| Crystal | Space group | Method | Result |
|---|---|---|---|
| KPd2Sb2 | No. 139 | r2SCAN meta-GGA | mean ε2 of the transitions between bands from 800 to 2500 nm 26.0; mean absorption of a small sphere in water from 700 to 1350 nm 8.5 μm² per μm³; mean absorption of a small sphere in water from 400 to 700 nm 32.8 μm² per μm³ |
| Ti2Al7C | No. 166 | r2SCAN meta-GGA | share of sunlight that a flat surface absorbs 18 %; plasmonic quality −ε1/ε2 at 633 nm 1.14; reflectance at 633 nm 82 %; transmittance of daylight through a film 10 nm thick 10 %; contrast of the reflectance between polarisations at 633 nm 15 points |
| Ba6N3ClF2 | No. 164 | r²SCAN+rVV10 | largest Brillouin figure n⁷p²/ρv 803 10⁻⁹ m² s/kg; change of the mean refractive index with pressure 9.82 10⁻³ per GPa; largest stress-optic coefficient 36.57 per TPa; largest acousto-optic figure of merit for longitudinal sound 24.2 10⁻¹⁵ s³/kg |
| Zr6FeSe2 | P-62m | r2SCAN meta-GGA | net moment 0.1 μB/atom |
| KGaSnO4 | Pmmn | r2SCAN meta-GGA | density 4.68 g/cm³; energy above competing phases 22 meV/atom; cohesive energy 4.56 eV/atom |
| antiperovskite Y3SnC | - | r²SCAN+rVV10 | energy of formation -0.8 eV/atom |
| CaMg2Au | No. 62 | r2SCAN meta-GGA | share of sunlight that a flat surface absorbs 24 %; plasmonic quality −ε1/ε2 at 350 nm 1.46; reflectance at 350 nm 63 %; transmittance of daylight through a film 10 nm thick 33 %; contrast of the reflectance between polarisations at 350 nm 8 points; ratio of the second-greatest to the greatest of the three principal plasma energies 0.80 |
| ScSiH | No. 63 | r2SCAN meta-GGA | resistivity at 300 K of a square wire 8 nm wide in r2SCAN 33.9 μΩ cm |